monoclinic intermetallic Ni2Cu3 (space group C2/m), -3% strain along the [100] axis, no transverse cell relaxation by r²SCAN => strain energy 11.24 meV per atom, σ (uniaxial, tension positive) -11.27 GPa
rhombohedral GaB12C2 (space group R-3m), uniaxial strain ∥ [0001]: +1.2% by MACE-MPA-0 (machine-learned potential) => strain energy 1.446 meV per atom, σ (uniaxial, tension positive) 4.878 GPa
Sr2Mn2O5 (space group Pbam), +1.5% biaxial strain in the (010) plane by MACE-MPA-0 (machine-learned potential) (remark: not the ground state) => strain energy 2.600 meV per atom, direction-averaged in-plane stress σip (positive for tension) 2.074 GPa
GeSi2N4 (space group R3m), +1.2% biaxial strain in the (11-20) plane by GFN1-xTB (tight binding) => strain energy 4.022 meV per atom, direction-averaged in-plane stress σip (positive for tension) 5.597 GPa
orthorhombic intermetallic CoAg2Cu (space group Pmm2), under biaxial strain of +3% in the (001) plane by PET-OMat-S (machine-learned potential) => strain energy 11.47 meV per atom, direction-averaged in-plane stress σip (positive for tension) 4.010 GPa
hexagonal ZrN (zirconium nitride) (space group P6_3/mmc), +0.75% shear, axes [11-20] and [0001] by PET-OMat-S (machine-learned potential) => strain energy 0.249 meV per atom, shear stress σs 0.859 GPa
bcc Mo, under biaxial strain of -0.75% in the (001) plane by EAM (force field) => strain energy 2.768 meV per atom, direction-averaged in-plane stress σip (positive for tension) -3.801 GPa
FePTe3, 2D sheet, in-plane uniaxial ε = +1%, ⊥ shortest lattice translation by GGA-PBEsol => strain energy 0.773 meV per atom, uniaxial stress (tension positive) 0.677 N/m
orthorhombic intermetallic TiW (space group Cmmm), uniaxial strain ∥ [001]: +3.6% by EAM (force field) => strain energy 16.48 meV per atom, σ (uniaxial, tension positive) 8.598 GPa
monoclinic GeSi2O6 (space group C2), uniaxial strain ∥ [001]: +2.4% by LDA => strain energy 2.303 meV per atom, σ (uniaxial, tension positive) 2.475 GPa
cubic SrTiO3 (space group Pm-3m), +2.4% biaxial strain in the (001) plane by GGA-PBE => strain energy 13.76 meV per atom, direction-averaged in-plane stress σip (positive for tension) 7.410 GPa
rutile TaO2, +1.5% shear, axes [001] and [100] by PET-OMat-S (machine-learned potential) => strain energy 0.814 meV per atom, shear stress σs 1.410 GPa
orthorhombic SrAl2TiO6 (strontium aluminum titanium oxide) (space group Imm2), -3% biaxial strain in (010), no Poisson relaxation by GGA-PBE (remark: doubtful) => strain energy 26.97 meV per atom
orthorhombic SrZrO3 (strontium zirconium oxide) (space group Imma), +3.6% shear, axes [010] and [001] by GGA-PBEsol => strain energy 4.287 meV per atom, shear stress σs 2.790 GPa
tetragonal ordered Zn0.5Cd0.5Te (space group P-4m2), under biaxial strain of +1.2% in the (001) plane by PET-OMat-S (machine-learned potential) => strain energy 1.272 meV per atom, direction-averaged in-plane stress σip (positive for tension) 0.514 GPa
orthorhombic HfGeO4 (space group Cmmm), under biaxial strain of -3% in the (001) plane by SevenNet-l3i5 (machine-learned potential) => strain energy 24.24 meV per atom, direction-averaged in-plane stress σip (positive for tension) -11.98 GPa